DFT results

formula & symmetry & case & functional & remark & result \\
\hline
baddeleyite-type HfO$_2$ & - & substitutional cobalt impurity at the hafnium site ($\mathrm{Co_{Hf}}$), total magnetic moment 2 μB for q = +1 and 3 μB for q = 0, metastable configuration at q = 0 & hybrid DFT (HSE06) & the same atoms are lower as another defect; the spin is unsure; a lower electronic state was found; the host also self-traps holes; such barriers missed their lab check, and real ones can be far lower & classical activation energy for hole capture at charge 0, from the CC diagram 0.02 eV; Marcus barrier for hole capture in charge state 0 0.03 eV \\
beta-Si$_3$N$_4$ & P6$_3$/m, no. 176 & germanium–vacancy defect pair ($\mathrm{Ge_{Si}}$–$\mathrm{V_{N}}$), N site with 3 Si ligands, mean bond length 1.74 Å, net spin moment 1 μB when the charge is -2 and 0 μB when it is -3, metastable geometry at charge -3 & HISS & such barriers missed their lab check, and real ones can be far lower & classical electron capture barrier at charge -2 from the configuration coordinate diagram 0.00 eV; ΔE$_b$ for e⁻ capture (Marcus), initial charge state -2 0.00 eV \\
zinc-blende SiGe & F$\bar{4}$3m, no. 216 & vacancy–fluorine defect pair ($\mathrm{V_{Ge}}$–$\mathrm{F_{i}}$), chemically ordered alloy, total spin moment of 0 μ_B in the +1 charge state and 1 μ_B in the 0 charge state & hybrid DFT (HSE06) & the same atoms are lower as another defect; one charge is never the lowest (negative U); such barriers missed their lab check, and real ones can be far lower & classical activation energy for hole capture at charge 0, from the CC diagram 0.00 eV; Marcus barrier for hole capture in charge state 0 0.00 eV \\
4H-SiC & P63mc & Mg on Si's site next to a vacancy of C, on the hexagonal site of Si and the quasi-cubic site of C, net spin 1 μB at charge +1 and 0 μB at charge 0 & DD-r2SCAN & from an extrapolated curve; such barriers missed their lab check, and real ones can be far lower & classical activation energy for hole capture at charge 0, from the CC diagram 0.02 eV \\
quartz (SiO$_2$) & P3$_2$21, no. 154 & oxygen vacancy ($\mathrm{V_{O}}$), spin-polarized, total moment 0 μB at charge state 0 and 1 μB at charge state -1 & hybrid DFT (HSE06) & the same atoms are lower as another defect; from an extrapolated curve; such barriers missed their lab check, and real ones can be far lower & classical electron capture barrier at charge 0 from the configuration coordinate diagram 0.45 eV; ΔE$_b$ for e⁻ capture (Marcus), initial charge state 0 0.44 eV \\
c-In$_2$O$_3$ & - & substitutional copper impurity at the indium site ($\mathrm{Cu_{In}}$), In site with 6 O ligands, mean bond length 2.19 Å, net spin moment 2 μB when the charge is 0 and 1 μB when it is -1, metastable geometry at charge 0 & DD-r2SCAN & from an extrapolated curve; such barriers missed their lab check, and real ones can be far lower & classical electron capture barrier at charge 0 from the configuration coordinate diagram 0.09 eV \\
α-GaN & - & calcium–vacancy defect pair ($\mathrm{Ca_{Ga}}$–$\mathrm{V_{N}}$), spin-polarized, total moment 1 μB at charge state +1 and 0 μB at charge state 0 & HISS & such barriers missed their lab check, and real ones can be far lower & classical electron capture barrier at charge +1 from the configuration coordinate diagram 0.73 eV; ΔE$_b$ for e⁻ capture (Marcus), initial charge state +1 0.69 eV; Marcus barrier for hole capture in charge state 0 0.03 eV \\
diamond cubic Si & Fd$\bar{3}$m, no. 227 & boron–nickel defect pair ($\mathrm{B_{Si}}$–$\mathrm{Ni_{i}}$), spin-polarized, total moment 1 μB at charge state 0 and 0 μB at charge state -1 & hybrid DFT (HSE06) & from an extrapolated curve; such barriers missed their lab check, and real ones can be far lower & classical activation energy for hole capture at charge -1, from the CC diagram 0.26 eV \\
zinc-blende GaAs & F$\bar{4}$3m, no. 216 & arsenic-on-gallium antisite ($\mathrm{As_{Ga}}$), spin-polarized, total moment 1 μB at charge state +1 and 0 μB at charge state 0 & DFT (r2SCAN) & this level is far from its measurements; such barriers missed their lab check, and real ones can be far lower & classical electron capture barrier at charge +1 from the configuration coordinate diagram 0.16 eV; ΔE$_b$ for e⁻ capture (Marcus), initial charge state +1 0.16 eV; classical activation energy for hole capture at charge 0, from the CC diagram 0.63 eV; Marcus barrier for hole capture in charge state 0 0.55 eV \\
monoclinic Ga1 In1 O4 Zn1 & P2/m, no. 10 & substitutional rhodium impurity at the gallium site ($\mathrm{Rh_{Ga}}$), ordered cations, spin moment of 2 μB in the 0 charge state and 1 μB in the -1 charge state & HISS & from an extrapolated curve; such barriers missed their lab check, and real ones can be far lower & classical activation energy for hole capture at charge -1, from the CC diagram 1.34 eV \\
diamond-cubic Ge & Fd$\bar{3}$m, no. 227 & tin–hydrogen defect pair ($\mathrm{Sn_{Ge}}$–$\mathrm{H_{i}}$), total magnetic moment 0 μB for q = +1 and 1 μB for q = 0, metastable configuration at q = 0 & hybrid DFT (HSE06) & one charge is never the lowest (negative U); the pair isn't bound at some charges; depends on the cell's size; from an extrapolated curve; such barriers missed their lab check, and real ones can be far lower & classical electron capture barrier at charge +1 from the configuration coordinate diagram 0.09 eV; ΔE$_b$ for e⁻ capture (Marcus), initial charge state +1 0.05 eV \\
α-Al2O3 & R-3c & P on O's site, net spin 1 μB at charge +2 and 0 μB at charge +1, in a metastable form at charge +1 & DFT (r2SCAN) & one charge is never the lowest (negative U); such barriers missed their lab check, and real ones can be far lower & classical electron capture barrier at charge +2 from the configuration coordinate diagram 2.20 eV; ΔE$_b$ for e⁻ capture (Marcus), initial charge state +2 2.40 eV; classical activation energy for hole capture at charge +1, from the CC diagram 0.14 eV; Marcus barrier for hole capture in charge state +1 0.07 eV \\
monoclinic ZrO$_2$ & - & substitutional chromium impurity at the zirconium site ($\mathrm{Cr_{Zr}}$), spin-polarized, total moment 1 μB at charge state +1 and 2 μB at charge state 0 & DFT (r2SCAN) & from an extrapolated curve; such barriers missed their lab check, and real ones can be far lower & classical electron capture barrier at charge +1 from the configuration coordinate diagram 1.56 eV; ΔE$_b$ for e⁻ capture (Marcus), initial charge state +1 1.62 eV \\
beta-Ga$_2$O$_3$ & - & substitutional chromium impurity at the gallium site ($\mathrm{Cr_{Ga}}$), Ga site with 4 O ligands, mean bond length 1.84 Å, net spin moment 0 μB when the charge is +3 and 1 μB when it is +2 & hybrid DFT (HSE06) & the host also self-traps holes; such barriers missed their lab check, and real ones can be far lower & classical activation energy for hole capture at charge +2, from the CC diagram 0.15 eV; Marcus barrier for hole capture in charge state +2 0.15 eV \\
C & Fd-3m & Ni on C's site, net spin 1 μB at charge +1 and 2 μB at charge 0 & HISS & the spin is unsure; from an extrapolated curve; such barriers missed their lab check, and real ones can be far lower & classical activation energy for hole capture at charge 0, from the CC diagram 2.24 eV \\